Q: What does r2SCAN+rVV10 give for Be4S3O (Amm2) (remark: doubtful: the cell and its end members may not have kept one structure)?
A: The BeO–BeS mixing energy (P42/mnm endmembers as reference) is 199.1 meV per atom.